First-principles data

When RhBa$_2$TeO$_6$ in R$\bar{3}$m is calculated with r2SCAN, the mean Bader charge (Ba) is 1.63 e, the mean Bader charge (Rh) is 1.20 e, the mean Bader charge (Te) is 2.96 e and the mean Bader charge (O) is -1.24 e.

We ran r2SCAN+rVV10 on HfRb$_2$BrCl$_5$ in I4mm and found that its energy of formation is -2.28 eV/atom.

We ran r2SCAN on Ni$_3$Co$_{13}$ in Amm2 and found that its magnetisation is 1.74 T and its spin polarisation at Fermi level is -65 %.

We ran r2SCAN on Sn$_2$ScLa$_3$ in Immm and found that its colour CIELAB (L*) is 73, its colour CIELAB (a*) is 3, its colour CIELAB (b*) is 2 and its colour CIELAB (C*) is 4.